{"formula": "neodymium(III) oxide (01-11) surface", "sg": "P-3m1", "xc": "the study of adsorption in HSE06+D4 (starting from r2SCAN's structures)", "ΔE_ads of C (HSE06-D4) [eV]": 4.89}
{"formula": "RuIr2Sn7", "sg": "I4/mmm", "case": "(211) surface", "xc": "the study of adsorption in HSE06+D4 (starting from r2SCAN's structures)", "ΔE_ads of C (HSE06-D4) [eV]": 3.52, "ΔE_ads(CH3) at the HSE06-D4 level [eV]": 0.42, "carbon adsorption energy minus CH3 adsorption energy from HSE06 with the D4 dispersion correction [eV]": 3.09}